Calculated properties

rev-vdW-DF2 run on reaction TiCp(NH)* → Ti(Cp)* + NH* on N/Ti-terminated TiN(100) (remark: this method puts whole depositions too far uphill) finished: reaction energy relative to isolated adsorbed species, without coadsorbate interactions = 2.29 eV